First-principles data

[HSE06 on r²SCAN geometries] amorphous Ga2O3, Ga atom (bonded to 4 O; 3.77 Å from the defect) at interstitial H (charge +1; as a hydroxyl; nearest metals Ga at 2.4 Å, Ga at 2.5 Å, Ga at 2.7 Å, Ga at 3.0 Å and Ga at 3.5 Å) (remark: such values missed their lab check; a learned potential made the glass; includes a lasting rearrangement of the glass): quadrupole coupling C_Q of ⁷¹Ga = 20.6 MHz
[HSE06 on r²SCAN geometries] amorphous InGaO_x (In/Ga = 1/5), Ga atom (bonded to 4 O at 1.80 to 1.92 Å), no defects, quench #8 (remark: such values missed their lab check; a learned potential made the glass): quadrupole coupling C_Q of ⁷¹Ga = 19.9 MHz